Simulation summary

Calculations on Mn7CrCo (Fmm2) with MEAM (force field) (remark: doubtful: the cell and its end members may not have kept one structure) yield an energy of mixing from Mn8Co and Cr8Co in the I4/mmm structure of -11.82 meV/atom.